DFT results

Within GGA-PBEsol, Cd4AlGa3Bi4Te4 in R3m is found to have a ΔE_mix vs. R3m CdGaBiTe and R3m CdAlBiTe of 0.678 meV/atom.